Simulation summary

| crystal | system | functional | minimum Nb–O_ligand bond length [Å] | longest bond length from Nb to the ligand's O [Å] | Nb–OH distance [Å] | shortest Nb–O(aqua) bond length [Å] | longest Nb–O(H2O) bond [Å] |
|---|---|---|---|---|---|---|---|
| uncharged aqueous species [Nb(O<sub>2</sub>)<sub>2</sub>(OH)(H<sub>2</sub>O)<sub>3</sub>] | distorted dodecahedral, singlet, ligand bound by 4 O; ligand, in any protonation state: peroxide | B3LYP-D4/C-PCM with no outer waters | 1.968 | 2.004 | 1.972 | 2.250 | 2.309 |